Within r²SCAN, orthorhombic TaNbZn [#65] is found to have a states at the Fermi level of 0.53 per eV per atom.

Within r²SCAN, hexagonal ScAuAl [#189] is found to have a resistivity times mean free path along worst axis of 42.9 ×10⁻¹⁶ Ω m².

monoclinic K₃Cd₂PuO₆ [#12] was studied in r2SCAN shifted to the HSE06 gap, where its refractive index at long wavelengths equals 1.91, its electronic permittivity equals 3.64, its refractive index at 589 nm equals 1.95, its birefringence at long wavelengths equals 0.081, its birefringence at 589 nm equals 0.091 and its Abbe number equals 30.

ε-titanium(II) oxide was studied in r2SCAN+U, where its states at the Fermi level per eV per atom of its element (Ti 3d) equals 0.17 and its states at the Fermi level per eV per atom of its element (O 2p) equals 0.024.